Calculations on an O atom (bonded to 2 In and 2 Ga; 1.77 Å from the defect) at an O vacancy holding one H (charge +1; as H on metal; the missing O was bonded to 3 Ga; nearest metals Ga at 1.6 Å, Ga at 2.1 Å, Ga at 2.7 Å, Ga at 2.8 Å and In at 3.3 Å) in amorphous InGaZnO4 (cooled at 3 K/ps) with r²SCAN (remark: not checked against measurements; a learned potential made the glass; includes a lasting rearrangement of the glass; without the cell's charged background, about 0.2 eV higher per unit of positive charge; with the core hole its sign may differ) yield an initial-state O 1s binding-energy shift (relative to its element's mean in the defect-free film) of 0.03 eV and an initial-state O 1s binding-energy shift (relative to the same atom without the defect) of 0.51 eV.